First-principles data

- Ra8C3P3 [R-3m]: r²SCAN volume 47.8 Å³ per atom
- ScNi2Al2Si (scandium nickel aluminum silicide) [Cmcm]: r²SCAN volume 14.4 Å³ per atom
- La2TiAu4O2 [I4/mmm]: r²SCAN volume 20.8 Å³ per atom
- SrLa2Al2VO9 [I4/mmm]: HSE volume 10.9 Å³ per atom
- NiIr2O5 (nickel iridium oxide) [Cm]: r²SCAN+U volume 10.5 Å³ per atom
- SrBi2NiSe5 (strontium bismuth nickel selenide) [Pnma]: r²SCAN volume 26.3 Å³ per atom
- LiMnF4 [P21/c]: HSE volume 11.1 Å³ per atom
- Cs-Ag compound CsAg [Fm-3m]: r²SCAN volume 54.9 Å³ per atom
- Y4B (yttrium boride) [P-31m]: r²SCAN volume 27.6 Å³ per atom
- Co2Sb2O5 [P41212]: r²SCAN+U+rVV10 volume 13.2 Å³ per atom
- Nb3Mn2C (niobium manganese carbide) [P4132]: r²SCAN volume 14.9 Å³ per atom
- Ho-Os-Al compound Ho2OsAl3 [P63/mmc]: r²SCAN volume 18.7 Å³ per atom
- AlB8 (aluminum boride) [P-1]: r²SCAN volume 8.0 Å³ per atom
- La3Hf4N3 [R3]: r²SCAN volume 19.6 Å³ per atom
- Ag2MnSe3S [P21/m]: r²SCAN+rVV10 volume 20.4 Å³ per atom
- Cs2KOsO6 (cesium potassium osmium oxide) [Fmm2]: HSE volume 19.1 Å³ per atom